Simulation summary

compound  symmetry  case  theory  remark  result
dissociation of Si(CH₃)₃(OC(CH₃)(CHC(CH₃)(O)))* into acac* and Si(CH₃)₃* on the Cu(111) surface  -  acac: acetylacetonate  RPBE//rev-vdW-DF2  -  transition-state energy relative to the gas-phase reactant 2.61 eV
clean Si(111)-2×2 with adatoms  -  band of the scissor of AsH2 bonded to Si (one mode per cell) at the reacting site after the step AsH3(g) → AsH2* + H* (at an adatom and the nearest rest atom (bare Si and bare Si)), 1.5 nm² cell  rev-vdW-DF2  not checked against measurements; the product may have lower forms  IR band intensity per simulation cell (electric field along the surface normal) 1.5 km/mol
a-In-Ga-O (cation ratio In:Ga = 3:1)  -  O atom (bonded to 4 In; 3.82 Å from the defect) at interstitial H (charge -1; as a hydroxyl; nearest metals In at 2.5 Å, In at 2.5 Å, In at 2.6 Å, In at 2.8 Å and In at 3.2 Å)  HSE06 on r2SCAN geometries  such values missed their lab check; a learned potential made the glass; metals trap two of the electrons, and in HSE06 such forms are almost never as stable as charge +1; includes a lasting rearrangement of the glass  ¹⁷O NMR quadrupolar coupling parameter C_Q -3.76 MHz
amorphous Ga-Zn oxide (Ga:Zn = 5:1)  -  18 O atoms (those within 4 Å of the defect) at an O vacancy holding two H (charge 0; as two H on metals; the missing O was bonded to 3 Ga; nearest metals Ga at 1.8 Å, Ga at 2.1 Å, Ga at 2.2 Å, Ga at 3.1 Å and Zn at 3.4 Å)  r²SCAN  not checked against measurements; a learned potential made the glass  average initial-state O 1s core-level binding energy shift relative to the same atoms in the defect-free structure 0.04 eV
a-In-Zn-O (cation ratio In:Zn = 1:3)  -  metal atom (of those within 4 Å) whose 1s level changes most at an O vacancy (charge +2)  LAK on r2SCAN geometries  such values missed their lab check; a learned potential made the glass; some sites include a lasting rearrangement of the glass  mean abs(C_Q) of ⁶⁷Zn for 31 sites with Zn as that atom 42.2 MHz; lowest absolute value of C_Q(⁶⁷Zn) across 31 Zn-occupied sites 14.8 MHz; 31-site maximum of the magnitude of C_Q = eQV_zz/h for Zn-67 where the atom in question is Zn 64.1 MHz; standard deviation (1σ) of the magnitude of the ⁶⁷Zn quadrupolar coupling constant C_Q over 31 Zn sites 16.1 MHz; mean absolute value of C_Q(Zn-67) over the 18 sites bonded to 3 O 54.8 MHz; mean absolute value of C_Q(Zn-67) over the 13 sites bonded to 4 O 24.7 MHz
free-standing HfO₂ slab (parent phase: polar orthorhombic Pca21, orientation: (110), cation layers: 8)  -  polar axis: c, biaxial strain: +3%, adsorbates: none  HSE06 on r2SCAN+rVV10 geometries  not checked against measurements; it may have no barrier to the lower form; only metastable  surface energy σ (mean of both faces, relative to the equally strained crystal) 1.51 J m⁻²; ΔE vs. unstrained bulk m-phase (P21/c) 600.2 meV per cation; magnitude of the vacuum-level step across the film 0.00 eV
NH₄⁺-assisted wet-etch step in which water cleaves the Si-O bond of Si(OSiH₃)₃-OH, a cluster representing SiO₂  -  associative pathway, 3 additional explicit waters, etchant concentration 1 mol/L  LC-ωPBE-D3(BJ)/SMD//B3LYP-D4  this method missed its lab check; the change with temperature is unreliable  log10 of the per-bond transition state theory rate in s⁻¹ at 80 °C in 1 M etchant -2.2
Ti at the Ir(111)/TiN(111) coincidence interface with N-terminated TiN  -  one solute atom per 1.02 nm², with TiN strained 0.8% and 0.8% to fit a 16:13 surface-cell match at 13.9° rotation  RPBE  the same calculation in r2SCAN missed its lab check; an idealized interface, with no sites tried inside the TiN  Rice-Wang change in work of separation per solute atom, solute on the Ir fracture surface (negative if embrittling) 0.38 eV
beta-Ga₂O₃  -  Li_Ga defect, charge -1, spin 1/2, on the Ga site with 4 O at a mean 1.84 Å, about Cs symmetry, nucleus: O with 2 Ga at 2.01 Å and 1 Li at 2.03 Å, with the most spin  PBEsol on HSE06 geometries  -  isotropic part of the ¹⁷O hyperfine tensor -22.2 MHz; ¹⁷O anisotropic hfi parameter (A∥ − a)/2 -90.3 MHz; e²qQ/h for ¹⁷O -8.11 MHz; net spin within the atom's Voronoi cell 0.625 electrons
alpha-quartz SiO₂  P3₂21  Oᵢ-P_Si, spin magnetic moments of 0 and 1 μB in charge states +1 and 0, respectively, metastable in charge state 0  HISS + one-dimensional multiphonon theory with HSE06 coupling  a lower electronic state was found; one vibration describes it poorly; such values missed their lab check badly, and real capture can be far faster  direct multiphonon hole capture cross-section at room temperature, charge state 0 6.9e-17 cm²
rhombohedral Bi2Te3  R-3m  interstitial Ta  HSE  a lower state may be missing; a charge may not be stable; a further charge may be stable; this method missed its lab check  maximum stable charge state 5 e
Al(CH₃)₃ on the Al/Ir-terminated (110) surface of IrAl at an initial Cl coverage of 7.8 atoms nm⁻²  -  slab area 1.02 × 10⁻¹⁴ cm² per cell  RPBE//rev-vdW-DF2  the same calculation in rev-vdW-DF2 missed its lab check on clean surfaces; the layer rearranges into a higher form than its reference, and a lower one may exist; it may split as it lands; a bond is so stretched that an adsorbate may be little more than its pieces; an adsorbed state may be short-lived; it binds differently on the clean surface  ΔE_ads relative to the clean surface (positive = weaker adsorption) 1.14 eV
4H-SiC  -  V_Si-P_Si, 4H, q = -3, Cs symmetry  HSE06 at r2SCAN's lattice  the defect has a further local mode, which wasn't calculated  length of the shortest P–C bond at the defect center 1.692 Å
the aqueous oxidation of the Si-H bond of SiF3-H by H2O2  -  3 further explicit waters, etchant at 1 mol/L, multistep oxidation  r2SCAN-D4/SMD//B3LYP-D4  this method missed its lab check  maximum Gibbs energy rise from the reactants or any minimum to a later transition state at 25 °C 23.3 kJ mol⁻¹; log10 of the per-bond transition state theory rate in s⁻¹ at 25 °C in 1 M etchant 8.7
formation of GeCl and SiCl₄ from GeCl₂ and SiCl₃ via gas-phase abstraction  -  -  ωB97X-D3(BJ)  -  activation entropy at 298 K and 1 bar relative to the separated reactants on the doublet surface -175.5 J/(mol K); ΔZPE‡ (doublet, relative to separated reactants) 3.2 kJ mol⁻¹
the reaction RuCl4* + Si* → RuCl3* + SiCl* on Ru/Si-terminated CsCl-type RuSi(110) precovered with 14.4 Si per nm²  -  0.97 nm² cell  RPBE//rev-vdW-DF2  the surface itself rearranges; only an estimate, as no saddle converged; it binds differently on the clean surface  transition-state energy relative to that on the clean surface, both referenced to the gas phase 1.69 eV
gaseous AlEt2Cl  -  name: chlorodiethylaluminium  binary-encounter-Bethe (BEB) theory on G0W0 levels//ωB97X-D3(BJ)  not checked against measurements  k_ion (Maxwellian electrons, kBT = 2 eV) 4e-16 m³/s; k_ion (Maxwellian electrons, kBT = 3 eV) 3.6e-15 m³/s; k_ion (Maxwellian electrons, kBT = 5 eV) 2.5e-14 m³/s; k_ion (Maxwellian electrons, kBT = 10 eV) 1.3e-13 m³/s
Zn adatom on Ru(0001)  -  -  GGA-PBEsol  the same calculation in r2SCAN+rVV10 missed its lab check on metal adatoms  adatom adsorption energy, E_ads = E(slab+atom) − E(slab) − E(atom) -1.980 eV
an extra Al atom in amorphous Hf2Si2O5N2  -  charge +1, Fermi level at mid-gap, mean over cells' lowest sites  r²SCAN  not checked against measurements; a learned potential made the glass; charge or spin leaves the guest in some cells  insertion energy relative to bulk Al -1.20 eV; E_sol (ref. free Al atom) -4.79 eV
β-phase ZrF₄(1̄11)  -  ligand transfer F* + HCOOH → HCOO* + HF, which hands HCOO to a top Zr atom (originally bonded to 6 F), periodic surface cell, 1.80 nm² in area  RPBE//r2SCAN+rVV10  not checked against measurements  adsorption energy of the reactant in the initial state, negative when bound -0.20 eV; energy of reaction from the isolated reactants to the adsorbed products, without desorption 0.90 eV; ΔEr between separated reactants and separated products, surface in its lowest-lying structure found 0.72 eV
wurtzite AlN  -  Si_Al-Ca_Al, charge state 0, C1 symmetry  RPBE at r2SCAN's lattice  -  average distance between the defect Si atom and 2 neighboring N atoms 1.746 Å
Ar diffusion along the coincident-site Ru(0001)/TiN(111) heterointerface (Ti-terminated TiN)  -  coincidence-site match of 16:13 surface cells, θ = 13.9°, TiN strain 0.3%, 0.3%  r²SCAN  this method missed its lab check; an idealized interface  migration energy of the substitutional argon–ruthenium vacancy complex along [21̄1̄0] 3.30 eV; migration energy of the substitutional argon–ruthenium vacancy complex along [011̄0] 3.30 eV
α-Al₂O₃  -  Ca_Al-C_O, minimum-energy configuration at every charge state  DD-r2SCAN  the pair may not be bound; not checked against measurements  ε(2-/-) − Ev 5.97 eV; shift per unit pressure of the (-1/-2) defect level measured from the valence band edge, ET − EV 16 meV/GPa; shift per unit pressure of the (-1/-2) trap depth measured from the conduction band edge, EC − ET 34 meV/GPa
an N dangling bond (backed by two Si and one Ga) with added H near the interface of Si3N4 on the polar faces of GaN  -  1.4 Å into the amorphous Si3N4 from interface 1, the Ga face, (0001), of GaN against Si3N4  HISS  one site in one model; the carrier is trapped on other atoms nearby; a lower structure may be missing; a form with H as a separate proton is probably lower; not checked against measurements  binding energy Eb referenced to an isolated H atom, positive for a bound state, with the defect charge unchanged at 0 4.21 eV; H binding energy Eb (free-atom reference, EF at the GaN VBM, positive = bound) 4.21 eV
amorphous In-Ga oxide (In:Ga = 1:2)  -  Ga atom (bonded to 5 O; 3.52 Å from the defect) at interstitial H (charge -1; as H on metal; nearest metals Ga at 1.7 Å, In at 1.9 Å, Ga at 3.1 Å, Ga at 3.2 Å and In at 3.2 Å)  r²SCAN  not checked against measurements; a learned potential made the glass; usually not the lowest form at this charge; includes a lasting rearrangement of the glass; without the cell's charged background, about 0.2 eV higher per unit of positive charge; with the core hole its sign may differ  initial-state Ga 1s core-level binding energy shift relative to the Ga average in the defect-free film -0.09 eV; defect-induced initial-state shift in the Ga 1s binding energy of the same atom -0.03 eV
(1̄11)-oriented monoclinic ZrO₂ after surface hydroxylation (4.5 × 10¹⁴ OH/cm² in bridging sites)  -  surface O atom (bonded to 3 Zr, and to Hf of the adsorbate; 0.8 Å below the adsorbate-free surface's top heavy atom) beside intact adsorbed Hf(NEtMe)4, adsorbed at an areal density of 0.75/nm²  r2SCAN+rVV10  at best metastable, as a reacted form is lower; a bond of the surface opens  d_min(O–Zr) 2.17 Å; longest O–Zr bond 2.28 Å; O–Hf(ads) bond length 2.42 Å
periclase (MgO)  -  V_Mg defect, total spin moment of 4 μB in the +2 charge state and 3 μB in the +1 charge state  r²SCAN  the spin is unsure; one charge would lose its carrier to a band; depends on the cell's size; such barriers missed their lab check, and real ones can be far lower  classical barrier for hole capture at charge state +1 (configuration-coordinate diagram) 0.37 eV; ΔEb for h⁺ capture (Marcus), initial charge state +1 0.37 eV
antipolar orthorhombic (Pbca) Hf₀.₅Zr₀.₅O₂ co-doped with 12.5 cat.% Sc and 6.25 cat.% W  -  zero stress, one Hf₁₃Zr₁₃Sc₄W₂O₆₄ special quasirandom structure (SQS)  r2SCAN+rVV10  -  effective coordination number of tungsten 6.4; average bond length lav of W 1.971 Å; effective coordination number of oxygen 3.3; average bond length lav of O 2.119 Å
V_Ga near the Al₂O₃/(110)-oriented In₀.₅Ga₀.₅As interface  -  9.1 Å into the In0.5Ga0.5As from interface 2, the lower (110) face of In0.5Ga0.5As against Al2O3, at a site bonded to 4 As, Fermi level at the VBM of In0.5Ga0.5As, against α-Ga  HISS  one site in one model; a hybrid's energy for a metal is a doubtful reference; not checked against measurements  defect formation energy in charge state -1 4.72 eV; defect formation energy in charge state -2 5.08 eV; defect formation energy in charge state -3 5.69 eV
tetragonal (P42/nmc) ZrO2 with La on 3.12% of the cation sites and V on 3.12% of the cation sites  -  stress-free, one quasi-random Zr30LaVO64 cell  r2SCAN+rVV10  this method missed its lab check  energy above the polar orthorhombic phase (Pca2_1) -9.3 meV per formula unit
the reaction cyclo[C(CHC)CH(O)CHCCH]* → CHCCHCH(O)CCHC* on Rh(100)  -  -  harmonic transition-state theory on rev-vdW-DF2  this method missed its lab check on barriers  log₁₀ of the forward rate constant kf (s⁻¹) at 200 °C 5.4; log₁₀ of the forward rate constant kf (s⁻¹) at 300 °C 6.8; log₁₀ of the forward rate constant kf (s⁻¹) at 400 °C 7.8; base-10 logarithm of the reverse reaction rate constant in s⁻¹ at 300 °C 2.6
gas-phase protonolysis TS for RuCl₂(CO)₃ + CH₃OH → Ru(CH₃O)Cl(CO)₃ + HCl  -  on the singlet surface  ωB97X-V  -  r_Ru–Cl (breaking bond) 2.57 Å; Mayer bond order of the breaking Ru–Cl bond 0.40; r_H–O (breaking bond) 2.62 Å; Mayer bond order of the breaking H–O bond 0.00; distance between the Ru and O atoms of the bond being made 2.00 Å; Mayer's bond order for the nascent ruthenium-oxygen bond 0.74